Simulation summary

a-In–Ga–Zn–O with cation ratio In:Ga:Zn = 1:3:2, O atom (bonded to 1 In and 2 Ga at 1.84 to 2.35 Å), defect-free, quenched sample 7 / LAK on r²SCAN geometries (remark: such values missed their lab check; a learned potential made the glass) / NQCC C_Q for ¹⁷O: 5.71 MHz
a-InGaZnO4 at a low density of 5.53 g/cm³, O atom (bonded to 2 In, 1 Ga and 1 Zn; 3.25 Å from the defect) at an O vacancy holding two H (charge 0; as two H on metals; the missing O was bonded to 1 In, 1 Ga and 1 Zn; nearest metals Zn at 2.6 Å, In at 2.6 Å, Ga at 2.7 Å, Zn at 2.9 Å and Zn at 3.2 Å) / r2SCAN meta-GGA (remark: such values missed their lab check; a learned potential made the glass) / NQCC C_Q for ¹⁷O: -2.74 MHz / electric field gradient asymmetry parameter: 0.21
amorphous In-Ga-Zn oxide (In:Ga:Zn = 3:1:2), O atom (bonded to 1 Ga and 3 Zn; to 1 Ga and 2 Zn without the defect; 3.97 Å from the defect) at an O vacancy (charge 0; the missing O was bonded to 1 In and 3 Zn; nearest metals In at 1.7 Å, Zn at 2.0 Å, Zn at 2.3 Å, Zn at 2.5 Å and Zn at 3.4 Å) / r2SCAN meta-GGA (remark: such values missed their lab check; a learned potential made the glass; it may ionize in a larger cell) / NQCC C_Q for ¹⁷O: 5.02 MHz / electric field gradient asymmetry parameter: 0.29
amorphous In-Ga-Zn oxide (In:Ga:Zn = 1:3:6), O atom (bonded to 3 Zn; 3.27 Å from the defect) at an O vacancy (charge +2; the missing O was bonded to 1 Ga and 3 Zn; nearest metals Ga at 2.1 Å, Zn at 2.4 Å, Zn at 2.4 Å, Zn at 2.6 Å and Zn at 2.9 Å) / r2SCAN meta-GGA (remark: such values missed their lab check; a learned potential made the glass; includes a lasting rearrangement of the glass) / NQCC C_Q for ¹⁷O: 5.16 MHz / electric field gradient asymmetry parameter: 0.08
a-In–Ga–Zn–O with cation ratio In:Ga:Zn = 2:1:1, O atom (bonded to 1 In, 1 Ga and 2 Zn; 2.97 Å from the defect) at an O vacancy holding one H (charge +1; as H on metal; the missing O was bonded to 1 Ga and 2 Zn; nearest metals Ga at 1.9 Å, Zn at 2.0 Å, Zn at 2.8 Å, Zn at 3.0 Å and Zn at 3.3 Å) / HSE06 on r²SCAN geometries (remark: such values missed their lab check; a learned potential made the glass; the sign means little, as η is near 1) / NQCC C_Q for ¹⁷O: 2.82 MHz
amorphous In-Ga-Zn oxide (In:Ga:Zn = 5:1:6), O atom (bonded to 3 In; 2.72 Å from the defect) at an O vacancy holding one H (charge +1; as H on metal; the missing O was bonded to 2 In and 2 Zn; nearest metals Zn at 2.2 Å, In at 2.2 Å, Zn at 2.6 Å, Zn at 2.6 Å and In at 2.7 Å) / HSE06 on r²SCAN geometries (remark: such values missed their lab check; a learned potential made the glass) / NQCC C_Q for ¹⁷O: 3.35 MHz
a-In–Ga–Zn–O with cation ratio In:Ga:Zn = 4:2:3, O atom (bonded to 2 In and 2 Zn; 3.75 Å from the defect) at interstitial H (charge -1; as a hydroxyl; nearest metals Ga at 2.4 Å, Zn at 2.5 Å, Ga at 2.8 Å, Ga at 2.9 Å and In at 3.0 Å) / HSE06 on r²SCAN geometries (remark: such values missed their lab check; a learned potential made the glass; it may ionize in a larger cell; metals trap two of the electrons, and in HSE06 such forms are almost never as stable as charge +1; includes a lasting rearrangement of the glass) / NQCC C_Q for ¹⁷O: 2.39 MHz
a-Ga-Zn-O (cation ratio Ga:Zn = 2:1), O atom (bonded to 2 Ga and 1 Zn at 1.83 to 2.00 Å), defect-free, quenched sample 1 / HSE06 on r²SCAN geometries (remark: such values missed their lab check; a learned potential made the glass) / NQCC C_Q for ¹⁷O: 5.84 MHz
a-In-Zn-O (cation ratio In:Zn = 1:5), O atom (bonded to 1 In and 3 Zn at 1.96 to 2.13 Å) (the lower in coupling of 2 such), defect-free, quenched sample 2 / HSE06 on r²SCAN geometries (remark: such values missed their lab check; a learned potential made the glass) / NQCC C_Q for ¹⁷O: -2.73 MHz
a-In–Ga–Zn–O with cation ratio In:Ga:Zn = 1:2:1, O atom (neighbours Ga at 1.81 Å (which has 4 O), Ga at 1.89 Å (5 O), Zn at 2.07 Å (5 O), Zn at 2.43 Å (5 O); 2.55 Å from the defect) at an O vacancy holding one H (charge -1; as H on metal; the missing O was bonded to 1 In, 2 Ga and 1 Zn; nearest metals Ga at 1.6 Å, In at 1.8 Å, Ga at 2.1 Å, Zn at 2.6 Å and Zn at 3.6 Å) / LAK on r²SCAN geometries (remark: such values missed their lab check; a learned potential made the glass; metals trap two of the electrons, and in HSE06 such forms are almost never as stable as charge +1) / NQCC C_Q for ¹⁷O: -4.52 MHz / electric field gradient asymmetry parameter: 0.84
amorphous Ga-Zn oxide (Ga:Zn = 1:5), O atom (bonded to 4 Zn at 1.90 to 2.02 Å), defect-free, quenched sample 1 / r²SCAN with semicore states (remark: such values missed their lab check; a learned potential made the glass) / NQCC C_Q for ¹⁷O: 1.58 MHz
amorphous In-Ga oxide (In:Ga = 3:1), O atom (bonded to 3 In and 1 Ga; to 2 In and 1 Ga without the defect; 2.67 Å from the defect) at interstitial H (charge -1; as H on metal; nearest metals Ga at 1.5 Å, In at 2.3 Å, In at 2.5 Å, In at 3.3 Å and Ga at 3.4 Å) / HSE06 on r²SCAN geometries (remark: such values missed their lab check; a learned potential made the glass; usually not the lowest form at this charge; includes a lasting rearrangement of the glass) / NQCC C_Q for ¹⁷O: -3.81 MHz